DFT results

Task: estimate the DFT (LDA) result for a CdI$_{2}$ bilayer with antiparallel layers shifting laterally from AbC AcB to AbC BaC stacking order (sites lettered from the bottom, anions in capitals) (remark: not checked against measurements).
Answer: 2D elastic constant C11 of one layer 31.0 N/m and 2D elastic constant C12 of one layer 9.7 N/m